formula	space group	case	functional	remark	result	experiment
Nb₄CrMn₃	P4/mmm	-	PET-OMat-S (machine-learned potential)	-	lowest zone-center optical phonon frequency (negative if imaginary) 70.13 1/cm	-
rock salt NaCl	-	ε_biax = +2.25% in the (110) plane	DFT-LDA	-	lowest zone-center optical phonon frequency (negative if imaginary) 156.2 1/cm; mean high-frequency relative permittivity 2.647; n_avg (long-wavelength limit, mean over directions) 1.627	unstrained NaCl (NaCl structure, Fm-3m): electronic permittivity 2.25 (square of refractive index); unstrained NaCl (rock salt, Fm-3m): refractive index 1.52 (at 2000 nm)
TaNb₂WC₄	R3m	-	DFT (PBEsol)	-	lowest zone-center optical phonon frequency (negative if imaginary) 75.45 1/cm	-
Na₂MnS₂	Ibam	-	r2SCAN meta-GGA	not the ground state	lowest zone-center optical phonon frequency (negative if imaginary) 43.48 1/cm	-
RuCuAl₂	P4/mmm	-	DFT (PBEsol)	-	lowest zone-center optical phonon frequency (negative if imaginary) 145.2 1/cm	-
Ba₂Pt₃AgSn₄	P4̄m2	-	PET-OMat-S (machine-learned potential)	-	lowest zone-center optical phonon frequency (negative if imaginary) -28.83 1/cm	-
MgTi₂C	R3̄m	-	SevenNet-0 (machine-learned potential)	-	lowest zone-center optical phonon frequency (negative if imaginary) 100.5 1/cm	-
Ta3Si4Ge2	C2	-	PET-OMAD-S (machine-learned potential)	-	lowest zone-center optical phonon frequency (negative if imaginary) 108.8 1/cm	-